Au2Al intermetallic in Cmc2_1, orthorhombic; GGA-PBEsol; density of states within about 0.4 eV of the Fermi energy 0.188 states/eV per atom
TiAgAl2 in P4/mmm, neutral Ti-on-Ag antisite, 32-atom cell; HSEsol; density of states within about 0.4 eV of the Fermi energy 0.410 states/eV per atom
Fr2PdBr6 (francium palladium bromide) in Fm-3m, cubic, point defect Co_{Pd}, 1 in 4; GGA-PBEsol (remark: doubtful); largest atomic spin magnetic moment 0.753 μ_B
Zr2Ti2VN5 (zirconium titanium vanadium nitride) in I4mm, tetragonal; r²SCAN; density of states within about 0.2 eV of the Fermi energy 0.510 states/eV per atom
SrAg2S2 (strontium silver sulfide) in P-3m1, trigonal; HISS+SOC; computed bandgap 2.31 eV
Ni2ZrGe2 (nickel zirconium germanide) in I4/mmm, tetragonal; GGA-PBEsol; elastic stiffness c33 252.5 GPa; elastic stiffness c44 71.26 GPa; ν_VRH 0.332; longitudinal sound velocity v_l (polycrystalline) 5.527 km/s; polycrystalline shear wave velocity 2.772 km/s; Debye temperature derived from elastic moduli 380.1 K
LaAuGaAl2 intermetallic, (100)-oriented slab, about 9 Å thick ({100} on the underlying tetragonal axes), with Sn for the outermost Al; HSE12s; density of states within about 0.2 eV of the Fermi energy 0.336 states/eV per atom
cadmium monoxide in P6_3/mmc, hexagonal; TASK; computed bandgap 0.99 eV; vs experimental value: CdO (phase not stated): optical gap = 2.1 eV (table mostly from optical gaps)
AuAg2In intermetallic in I4/mmm, tetragonal, (100) face, 8.2 Å film; r²SCAN; specific surface energy 0.95 J/m²
Sr3Cu2Zn2As4 (strontium copper zinc arsenide) in P-3m1, trigonal, point defect Cu_{As}× (3-fold site), 33-atom cell, from the pure elements; HSE (remark: doubtful: it includes the strain energy of another functional's geometry); formation energy 4.01 eV
VMoSi (vanadium molybdenum silicide), (10-10)-oriented slab, about 12 Å thick (on the ordered crystal's own axes), with Zr for the outermost V; HSE12; density of states within about 0.2 eV of the Fermi energy 0.308 states/eV per atom
Lu2Cu2In intermetallic in P4/mbm, tetragonal, (101) face, 9.8 Å film; r²SCAN; mean distance to the closest neighbouring atom 2.648 Å; film thickness t from the outermost nuclear positions 8.848 Å; shortest nearest-neighbor distance 2.442 Å
Y3Ag2Al7 intermetallic in C2/m, monoclinic, point defect Cd_{Al} (6-fold site), 1 in 21; PET-MAD-S 1.6 (machine-learned potential); energy of substitution 0.42 eV
KIrS2 (potassium iridium sulfide) in R-3m, rhombohedral, (11-20) face, 3.7 Å film; GGA-PBEsol; electron work function 3.40 eV
Ti4Co7Si6 (titanium cobalt silicide) in Im-3m, cubic, point defect V_{Si}×, 34-atom cell; GGA-PBEsol; density of states within about 0.4 eV of the Fermi energy 0.589 states/eV per atom
VHfTaC3 (vanadium hafnium tantalum carbide) in P3m1, trigonal, point defect Ta_{V}×, 24-atom cell; GGA-PBEsol; density of states within about 0.4 eV of the Fermi energy 0.324 states/eV per atom
InGa2Te4 (indium gallium telluride) in I-4, tetragonal, point defect V_{Te}×, 35-atom cell; r²SCAN (remark: doubtful: this method may have relaxed the cell to another structure than the given one); density of states within about 0.4 eV of the Fermi energy 0.170 states/eV per atom
Ga6 Se1 Te5 in Cm, monoclinic, freestanding sheet, 1 layer; HSEsol; computed minimum vertical band gap 2.098 eV
NiBiF5 (nickel bismuth fluoride) in C2/c, monoclinic, point defect Cl_{F} (site 1 of 3), 1 in 20; HSE (remark: not the ground state); a 9.214 Å; length of lattice vector b 6.681 Å; c-axis lattice parameter 8.009 Å; ⟨d⟩ from the doped site to its 2 NNs 2.346 Å; relative change in volume per atom 3.476 %
ErCo2Si2 (erbium cobalt silicide) in I4/mmm, tetragonal, (100) face, 3.8 Å film; GGA-PBEsol; specific surface energy 2.25 J/m²
MgMnAu2, (110) film, about 9 Å thick, with Cd for the outermost Mg; HSE03; computed bandgap 0.00 eV
iron trigallide in P4_2/mnm, tetragonal, point defect Ru_{Fe}, 1 in 8; SevenNet-0 (machine-learned potential); energy of substitution -0.28 eV
palmierite-type Ba3Nb2O8, point defect Sr_{Ba} (4-fold site), 1 in 6; r²SCAN; energy of substitution 0.17 eV
Sr2LaInTe4 (strontium lanthanum indium telluride) in P2/m, monoclinic; r²SCAN; a 8.017 Å; length of lattice vector b 4.723 Å; c-axis lattice parameter 8.311 Å
(100)-oriented As1 Ba1 F1 Mg1 surface in P4/nmm, tetragonal, 6.5 Å film; N12-SX; VBM depth below vacuum 3.71 eV
Ti2Mo3 intermetallic in R-3m, rhombohedral; r2SCAN+rVV10; density of states within about 0.4 eV of the Fermi energy 0.969 states/eV per atom
Nb2VS6 (niobium vanadium sulfide) in P-31m, trigonal; HSE06+D3(BJ) (remark: doubtful: it includes the strain energy of another functional's geometry); alloy formation enthalpy from the P-3m1 parent compounds VS2 and NbS2 -29.57 meV per atom
LaAuO in R-3m; r²SCAN; ΔH_f -2.34 eV per atom
(100)-oriented TlSe-type InGaSe2 surface in I4/mcm, tetragonal, 4.0 Å film; LDA; VBM depth below vacuum 5.35 eV
(010)-oriented Ca2 Cl3 O2 surface in C2/m, monoclinic, 8.0 Å film; GGA-PBEsol; CBM depth below vacuum 6.12 eV
(010)-oriented Ge1 Si3 W2 surface in Amm2, orthorhombic, 6.9 Å film; GGA-PBEsol; specific surface energy 2.35 J/m²
BaSr4O5 in C2/m, (010) surface, 7.3 Å film; BEEF-vdW; VBM depth below vacuum 3.37 eV